crystal  symmetry  theory  ordinary refractive index at 589 nm  refractive index at 589 nm for light polarized along c
O11P3RuSi  R-3c  r²SCAN shifted to the HSE06 gap  1.73  1.69